First-principles data

When O at the Σ3 (112)[1-10] symmetric tilt grain boundary in fcc Al (most stable interstitial site, one solute atom per 0.78 nm²) is calculated with DFT-r2SCAN (remark: this method missed its lab check), the segregation energy relative to an interstitial site in bulk Al (negative = favorable segregation) is -0.24 eV.